crystal & theory & remark & migration barrier of the Mn_Ru–V_Ru complex in the [1$\bar{1}$00] direction [eV] & migration barrier of the Mn_Ru–V_Ru complex in the [11$\bar{2}$$\bar{3}$] direction [eV] & diffusion barrier of the Mn interstitial or interstitialcy along [1$\bar{1}$00] [eV] & diffusion barrier of the Mn interstitial or interstitialcy along [11$\bar{2}$$\bar{3}$] [eV] \\
\hline
Mn diffusion along the [1$\bar{1}$00] symmetric tilt boundary with a (11$\bar{2}$2) boundary plane in hcp Ru & RPBE & the same calculation in r2SCAN missed its lab check & 1.73 & 1.10 & 2.32 & 2.14 \\